Computed values

non-crystalline In-Ga oxide of metal composition In:Ga = 1:2, O atom (bonded to 1 In and 2 Ga; 3.24 Å from the defect) at an O vacancy (charge 0; the missing O was bonded to 1 In and 2 Ga; nearest metals In at 1.7 Å, Ga at 1.8 Å, Ga at 2.8 Å, Ga at 3.1 Å and In at 3.3 Å) by DFT-r2SCAN (remark: not checked against measurements; a learned potential made the glass; includes a lasting rearrangement of the glass; with the core hole its sign may differ) => initial-state O 1s binding-energy shift (relative to its element's mean in the defect-free film) 0.27 eV, initial-state O 1s binding-energy shift (relative to the same atom without the defect) 0.06 eV
non-crystalline In-Ga oxide of metal composition In:Ga = 2:1, O atom (bonded to 4 In; 2.73 Å from the defect) at an O vacancy holding two H (charge +2; as one H on metal and a hydroxyl; the missing O was bonded to 4 In; nearest metals In at 2.1 Å, In at 2.2 Å, In at 2.5 Å, In at 2.6 Å and Ga at 3.6 Å) by DFT-r2SCAN (remark: not checked against measurements; a learned potential made the glass; without the cell's charged background, about 0.2 eV higher per unit of positive charge; with the core hole its sign may differ) => initial-state O 1s binding-energy shift (relative to its element's mean in the defect-free film) 0.39 eV, initial-state O 1s binding-energy shift (relative to the same atom without the defect) -0.02 eV
amorphous In-Ga-Zn oxide (In:Ga:Zn = 3:2:1), O atom (bonded to 4 In; 3.61 Å from the defect) at interstitial H (charge -1; as H on metal; nearest metals In at 1.9 Å, In at 1.9 Å, Zn at 2.3 Å, In at 2.7 Å and Ga at 3.3 Å) by DFT-r2SCAN (remark: not checked against measurements; a learned potential made the glass; usually not the lowest form at this charge; without the cell's charged background, about 0.2 eV higher per unit of positive charge; with the core hole its sign may differ) => initial-state O 1s binding-energy shift (relative to its element's mean in the defect-free film) 0.09 eV, initial-state O 1s binding-energy shift (relative to the same atom without the defect) 0.08 eV
a-In–Ga–Zn–O with cation ratio In:Ga:Zn = 1:4:1, O atom (bonded to 2 In, 1 Ga and 1 Zn; 3.10 Å from the defect) at interstitial H (charge -1; as a hydroxyl; nearest metals Ga at 2.3 Å, Ga at 2.5 Å, Ga at 2.5 Å, Ga at 2.9 Å and In at 3.3 Å) by DFT-r2SCAN (remark: not checked against measurements; a learned potential made the glass; metals trap two of the electrons, and in HSE06 such forms are almost never as stable as charge +1; includes a lasting rearrangement of the glass; without the cell's charged background, about 0.2 eV higher per unit of positive charge; with the core hole its sign may differ) => initial-state O 1s binding-energy shift (relative to its element's mean in the defect-free film) -0.14 eV, initial-state O 1s binding-energy shift (relative to the same atom without the defect) 0.24 eV
amorphous Ga-Zn oxide (Ga:Zn = 1:1), O atom (bonded to 3 Zn; to 4 Zn without the defect; 3.74 Å from the defect) at an O vacancy holding one H (charge +1; as H on metal; the missing O was bonded to 2 Ga and 2 Zn; nearest metals Ga at 1.8 Å, Ga at 2.1 Å, Zn at 2.4 Å, Zn at 2.4 Å and Zn at 3.5 Å) by DFT-r2SCAN (remark: not checked against measurements; a learned potential made the glass; without the cell's charged background, about 0.2 eV higher per unit of positive charge; with the core hole its sign may differ) => initial-state O 1s binding-energy shift (relative to its element's mean in the defect-free film) -0.70 eV, initial-state O 1s binding-energy shift (relative to the same atom without the defect) -0.45 eV
amorphous In-Ga-Zn oxide (In:Ga:Zn = 10:1:1), O atom (bonded to 1 In, 1 Ga and 1 Zn; 1.82 Å from the defect) at an O vacancy (charge +2; the missing O was bonded to 3 In and 1 Ga; nearest metals Ga at 2.0 Å, In at 2.3 Å, In at 2.4 Å, In at 2.9 Å and In at 3.5 Å) by DFT-r2SCAN (remark: not checked against measurements; a learned potential made the glass; includes a lasting rearrangement of the glass; without the cell's charged background, about 0.2 eV higher per unit of positive charge; with the core hole its sign may differ) => initial-state O 1s binding-energy shift (relative to its element's mean in the defect-free film) 0.29 eV, initial-state O 1s binding-energy shift (relative to the same atom without the defect) 0.14 eV
a-In–Ga–Zn–O with cation ratio In:Ga:Zn = 1:3:2, O atom (bonded to 2 In, 1 Ga and 1 Zn; 3.36 Å from the defect) at interstitial H (charge -1; as H on metal; nearest metals Zn at 1.6 Å, Ga at 1.9 Å, Ga at 2.7 Å, Zn at 2.7 Å and Zn at 3.6 Å) by DFT-r2SCAN (remark: not checked against measurements; a learned potential made the glass; usually not the lowest form at this charge; without the cell's charged background, about 0.2 eV higher per unit of positive charge; with the core hole its sign may differ) => initial-state O 1s binding-energy shift (relative to its element's mean in the defect-free film) -0.29 eV, initial-state O 1s binding-energy shift (relative to the same atom without the defect) -0.10 eV
a-In–Ga–Zn–O with cation ratio In:Ga:Zn = 3:1:1, O atom (bonded to 3 In and 1 Ga; 3.40 Å from the defect) at an O vacancy with one H 3.4 Å away (charge -1; as H on metal; the missing O was bonded to 2 In, 1 Ga and 1 Zn; the metals nearest to the vacant site are In at 1.9 Å, In at 1.9 Å, In at 2.5 Å, Zn at 2.5 Å and Ga at 3.3 Å) by DFT-r2SCAN (remark: not checked against measurements; a learned potential made the glass; metals trap two of the electrons, and in HSE06 such forms are almost never as stable as charge +1; without the cell's charged background, about 0.2 eV higher per unit of positive charge; with the core hole its sign may differ) => initial-state O 1s binding-energy shift (relative to its element's mean in the defect-free film) 0.04 eV, initial-state O 1s binding-energy shift (relative to the same atom without the defect) -0.11 eV
a-In2O3, O atom (bonded to 4 In; 2.63 Å from the defect) at an O vacancy holding one H (charge -1; as H on metal; the missing O was bonded to 4 In; nearest metals In at 1.9 Å, In at 2.2 Å, In at 2.4 Å, In at 2.4 Å and In at 3.4 Å) by DFT-r2SCAN (remark: not checked against measurements; a learned potential made the glass; it may ionize in a larger cell; metals trap two of the electrons, and in HSE06 such forms are almost never as stable as charge +1; includes a lasting rearrangement of the glass; without the cell's charged background, about 0.2 eV higher per unit of positive charge; with the core hole its sign may differ) => initial-state O 1s binding-energy shift (relative to its element's mean in the defect-free film) 0.00 eV, initial-state O 1s binding-energy shift (relative to the same atom without the defect) 0.16 eV
non-crystalline In-Zn oxide of metal composition In:Zn = 5:1, O atom (neighbours In at 2.08 Å (which has 5 O), In at 2.14 Å (5 O), In at 2.17 Å (5 O); 3.99 Å from the defect) at interstitial H (charge -1; as H on metal; nearest metals In at 1.9 Å, In at 2.0 Å, Zn at 2.7 Å, In at 2.9 Å and In at 3.5 Å) by DFT-r2SCAN (remark: not checked against measurements; a learned potential made the glass; usually not the lowest form at this charge; includes a lasting rearrangement of the glass; without the cell's charged background, about 0.2 eV higher per unit of positive charge; with the core hole its sign may differ) => initial-state O 1s binding-energy shift (relative to its element's mean in the defect-free film) -0.21 eV, initial-state O 1s binding-energy shift (relative to the same atom without the defect) -0.42 eV
non-crystalline In-Ga oxide of metal composition In:Ga = 1:1, O atom (bonded to 1 In and 2 Ga; 2.85 Å from the defect) at an O vacancy (charge 0; the missing O was bonded to 3 In and 1 Ga; nearest metals Ga at 1.6 Å, In at 2.1 Å, In at 2.6 Å, In at 2.6 Å and Ga at 3.6 Å) by DFT-r2SCAN (remark: not checked against measurements; a learned potential made the glass; with the core hole its sign may differ) => initial-state O 1s binding-energy shift (relative to its element's mean in the defect-free film) 0.50 eV, initial-state O 1s binding-energy shift (relative to the same atom without the defect) -0.16 eV
non-crystalline Ga-Zn oxide of metal composition Ga:Zn = 5:1, O atom (bonded to 3 Ga; 3.45 Å from the defect) at an O vacancy with two H 2.7 and 4.2 Å away (charge +2; as one H on metal and a hydroxyl; the missing O was bonded to 3 Ga; the metals nearest to the vacant site are Ga at 2.0 Å, Ga at 2.1 Å, Ga at 2.4 Å, Ga at 2.8 Å and Ga at 3.4 Å) by DFT-r2SCAN (remark: not checked against measurements; a learned potential made the glass; without the cell's charged background, about 0.2 eV higher per unit of positive charge; with the core hole its sign may differ) => initial-state O 1s binding-energy shift (relative to its element's mean in the defect-free film) 0.62 eV, initial-state O 1s binding-energy shift (relative to the same atom without the defect) 0.50 eV